GaAs (F4̄3m, cubic) (shear plane (111), shear direction [112̄], remaining stresses zero) was studied in r2SCAN, where its interatomic distance of the most elongated Ga-As neighbor pair at 0% applied shear strain equals 2.455 Å, its interatomic distance of the most elongated Ga-As neighbor pair at 1.4% applied shear strain equals 2.455 Å, its interatomic distance of the most elongated Ga-As neighbor pair at 3.5% applied shear strain equals 2.457 Å, its interatomic distance of the most elongated Ga-As neighbor pair at 7% applied shear strain equals 2.460 Å, its interatomic distance of the most elongated Ga-As neighbor pair at 10.5% applied shear strain equals 2.466 Å and its interatomic distance of the most elongated Ga-As neighbor pair at 14% applied shear strain equals 2.474 Å.